Computed values

| Formula | System | Functional | Remark | Result |
|---|---|---|---|---|
| 180-degree domain wall lying in (100) in ferroelectric Pca21 ZrO2 | with the tetragonal pattern kept and the polar layers in register, strained across the polar axis by +3% along a and 0% along b | PBEsol | not checked against measurements | σDW 186.6 mJ/m²; Eb for whole-wall migration by one step, oxygen staying within its cation tetrahedron 86.5 mJ/m²; difference in polarization between the two sides of the wall, O staying in its cation tetrahedron 95.3 μC/cm² |
| reaction Ru(PhEt)(chd)* → Ru(cyclo[CH2CHCHCHCHCH])(PhEt)* + H* on Ru(0001) precovered with 5.0 H per nm² | 1.59 nm² cell, PhEt: ethylbenzene, chd: 1,3-cyclohexadiene | RPBE//rev-vdW-DF2 | the search may have missed a lower arrangement of the layer; the reactant is unbound in this method, so this means little | activation energy from the adsorbed reactant 0.79 eV |